DFT results

Ba$_{3}$Ca intermetallic [Fm$\bar{3}$m] | WC (remark: doubtful) | ⟨v$_{F}$⟩ 1.940 10⁵ m/s
ZrIr$_{2}$Zn intermetallic [P4/mmm] | vdW-DF2 (remark: doubtful) | ⟨v$_{F}$⟩ 5.394 10⁵ m/s
Mo2RhIr [Pmmm] | HISS | ⟨v$_{F}$⟩ 7.949 10⁵ m/s
La$_{2}$SrIn intermetallic [P4/mmm] | HISS+SOC | ⟨v$_{F}$⟩ 1.829 10⁵ m/s
NiAs-type scandium monotelluride, uniaxial [1$\bar{1}$00] strain of +2%, laterally clamped | DFT (LDA) (remark: doubtful) | ⟨v$_{F}$⟩ 3.061 10⁵ m/s
HfTaAl2 [P4/mmm] | DFT (PBEsol) (remark: doubtful) | ⟨v$_{F}$⟩ 5.292 10⁵ m/s
AgLa$_{2}$Y intermetallic [I$\bar{4}$m2] | DFT (r2SCAN) | ⟨v$_{F}$⟩ 2.644 10⁵ m/s | orientationally averaged unscreened plasma frequency 3.291 eV | intraband plasma energy for polarisation parallel to the basal plane 3.387 eV | intraband plasma frequency ω$_{p}$ (E ∥ c) 3.088 eV | direction-averaged ρλ 15.06 10⁻¹⁶ Ω m² | product of resistivity and electron mean free path in the ab plane 14.26 10⁻¹⁶ Ω m²
CaPtLi$_{2}$ intermetallic [P4/mmm] | r2SCAN+SOC (remark: doubtful) | ⟨v$_{F}$⟩ 5.042 10⁵ m/s
MgAg$_{2}$Sn intermetallic [P4/mmm] | WC (remark: doubtful) | ⟨v$_{F}$⟩ 10.51 10⁵ m/s
Ti2Rh [I4/mmm] | SG4 | ⟨v$_{F}$⟩ 4.058 10⁵ m/s
MgPtPd2 [P4/mmm] | DFT (LDA) (remark: doubtful) | ⟨v$_{F}$⟩ 3.616 10⁵ m/s
tin cobalt germanide (SnCoGe) [F$\bar{4}$3m] | SOGGA (remark: doubtful) | ⟨v$_{F}$⟩ 5.894 10⁵ m/s